Simulation summary

When an H atom (neighbours Zn at 1.69 Å (which has 4 O), In at 1.94 Å (5 O); nearest O at 2.39 and 2.48 Å) at an O vacancy with one H 3.0 Å away (charge 0; as H on metal; the missing O was bonded to 1 In, 1 Ga and 1 Zn; the metals nearest to the vacant site are Zn at 1.7 Å, In at 2.1 Å, Ga at 2.5 Å, Zn at 3.2 Å and Zn at 3.5 Å) in InGaZnO4 quenched into the amorphous state at 270 K ps⁻¹ is calculated with HSE06 on r2SCAN geometries (remark: a learned potential made the glass; this form is never the stable one in HSE06), the s-orbital spin population in the atom's PAW sphere is 0.002 electrons.